Calculated properties

Calculations on the cubic HfO₂(111)/orthorhombic RuAs₂(010) heterointerface with r²SCAN+rVV10 with HSE06 band edges yield a valence offset (film less substrate) of -2.00 eV and a conduction offset (film less substrate) of 2.44 eV. With r²SCAN+rVV10, we obtain for AgMg(110) on N-terminated Ta₂N(−12−11) a work of separation of 2.02 J/m², a work of adhesion (at most twice the metal's surface energy) of 2.02 J/m², a contact angle of 32 degrees and a spacing of 1.59 Å. Calculations on the Ni(111)–1L MoSSe (Se side down) interface with r²SCAN+rVV10 yield a unrelaxed work of separation of 1.183 J/m², a spacing of 2.276 Å, a work function of the contact of 4.992 eV and a change of vacuum level on adding the sheet of 0.254 eV. With r²SCAN+rVV10 with HSE06 band edges, we obtain for the orthorhombic As₂O₅(101)/rhombohedral Al₂O₃(0001) heterointerface a valence offset (film less substrate) of -0.60 eV and a conduction offset (film less substrate) of -5.01 eV. Calculations on the interface between RuZn₃ and AlP(001) with DFT-r2SCAN yield an interface energy of 0.54 J/m². With r²SCAN with HSE06 band edges, we obtain for crystalline Ti₃Al in contact with amorphous HfO₂, with 4.5 interfacial O atoms per nm² (remark: a learned potential made the glass; doubtful) a hole barrier of 4.253 eV. With DFT-r2SCAN, we obtain for the interface between NiSi and AlGaSb₂(001) an interface energy of 1.18 J/m². Calculations on α2-Ti₃Al(0001)/rhombohedral InF₃(01-12) with r²SCAN+rVV10 yield a shortest distance across of 1.85 Å and an interface dipole of 0.04 eV. With r²SCAN+rVV10, we obtain for Fm-3m GdSb(100) on P-6m2 MoP(10-10) a work of separation of 1.53 J/m², a shortest distance across of 3.08 Å and a contact potential of -1.32 eV. With DFT-HSE06, we obtain for Si₀.₇₅Ge₀.₂₅ on (001) Si with Mg substitution for either Ge or Si at the interface (1.69×10¹⁴ per cm²) (remark: the alloy is an ordered stand-in) a segregation energy (from the interior of Si) of -0.30 eV, a segregation energy (from the interior of Si0.75Ge0.25) of 0.05 eV and a partition energy (inside Si0.75Ge0.25 less inside Si) of -0.34 eV. Calculations on Sn(100) on LaPO₄(010) with r²SCAN+rVV10 yield a spacing of 2.34 Å. With r²SCAN+rVV10, we obtain for Ru(0001) on LaOBr(001) a spacing of 2.61 Å. With r²SCAN with hybrid band edges, we obtain for amorphous InPrO₃/GaN (remark: a learned potential made the glass; this method failed a lab check: barrier for electrons; 4f levels left out) an electron barrier of -0.337 eV. With r²SCAN+rVV10, we obtain for SiO₂(001) [P4₁2₁2]/cubic RuAl(110) (remark: this method missed its lab check) an electronic permittivity of the film along the normal of 2.25. Calculations on a bilayer with antimonene on top of ZnPS₃ with r²SCAN+rVV10 with HSE06 band edges (remark: this method failed a lab check: barrier for holes) yield a hole barrier from the lower sheet into the upper of -1.935 eV. With r²SCAN+rVV10 with HSE06 band edges, we obtain for Aem2 Bi2TeO5(100) on R-3m Ba2NF(10-14) a valence offset (film less substrate) of -1.25 eV and a conduction offset (film less substrate) of 0.00 eV. Calculations on the cubic SrMg(100)/cubic LiI(100) interface with r²SCAN+rVV10 with HSE06 band edges (remark: this method failed a lab check: a barrier's change between two metals on one substrate) yield an electron barrier of 1.59 eV and a hole barrier of 3.37 eV. Calculations on L12 HfIr₃(100)/stannite Ag₂ZnSnS₄(001) with r²SCAN+rVV10 (remark: this method failed a lab check: work of separation) yield a work of separation of 2.60 J/m². With r²SCAN+rVV10, we obtain for F-43m ZrCoBi(110) on P213 FeSi(110) a work of separation of 3.67 J/m², a shortest distance across of 2.36 Å and an interface dipole of -1.89 eV. Calculations on Im-3m Mo(100) on P4/nmm ZrSiS(001) with r²SCAN+rVV10 yield a work of separation of 2.41 J/m², a shortest distance across of 2.34 Å and a contact potential of -0.91 eV. With r²SCAN+rVV10 with HSE06 band edges, we obtain for the hexagonal Ba₄Ta₂O₉(0001)/antifluorite Na₂O(111) heterointerface a valence offset (film less substrate) of -0.85 eV and a conduction offset (film less substrate) of 1.16 eV. Calculations on the InAs/In₀.₁₂₅Al₀.₀₆₂₅Ga₀.₈₁₂₅Sb interface, pseudomorphic on InAs(001) with HSE06 with spin–orbit coupling yield an electron barrier from the first layer into the second of 0.890 eV, a hole barrier from the first layer into the second of -0.635 eV, a calculated first layer's gap of 0.300 eV and a calculated second layer's gap of 0.555 eV. Calculations on P in place of Si at the interface of TiSi(010) on Si(110) (1.59×10¹⁴ per cm²) with DFT-HSE06 (remark: the contact is strongly strained; an idealized interface; the same calculation in r2SCAN failed its lab check) yield an energy relative to the main interface site (in place of Si, in the interior of Si) of 1.14 eV, an energy relative to the main interface site (in place of Si, in the third atomic layer of Si) of 0.82 eV, an energy relative to the main interface site (in place of Si, in the second atomic layer of TiSi) of -0.01 eV, an energy relative to the main interface site (in place of Si, in the third atomic layer of TiSi) of 0.00 eV and an energy relative to the main interface site (in place of Si, in the interior of TiSi) of 0.12 eV. Calculations on cubic BaZrO₃(100)/hexagonal Ti(10-10) with r²SCAN+rVV10 (remark: it rests on a soft mode; an idealized interface; this method failed its lab check) yield an inverse interface capacitance with relaxed ions of -0.4 m²/F and an added equivalent oxide thickness with relaxed ions of -0.1 Å.